Computed values

Q: What does LAK on r2SCAN geometries give for an O atom (bonded to 2 In and 1 Ga; 2.52 Å from the defect) at an O vacancy holding two H (charge 0; as two H on metals; the missing O was bonded to 2 In and 2 Ga; nearest metals Ga at 1.8 Å, In at 2.1 Å, Ga at 2.4 Å, In at 2.5 Å and In at 3.6 Å) in a-InGaZnO$_{4}$ cooled at a rate of 270 × 10¹² K/s (remark: such values missed their lab check; a learned potential made the glass)?
A: The ¹⁷O QCC (C_Q) is 4.38 MHz.